Simulation summary

cubic MgAl₂O₄ (Fd3̄m, cubic) (spinel, uniaxial-stress tension along [100]) was studied in r2SCAN, where its true tensile stress (at 15% tensile strain) equals 23.4 GPa.
Within PBEsol, orthorhombic NiGe (Pnma, orthorhombic) (MnP-type, b < a < c, uniaxial tension along [100], all other stress components relaxed) is found to have a true tensile stress (at 27.5% tensile strain) of 12.2 GPa.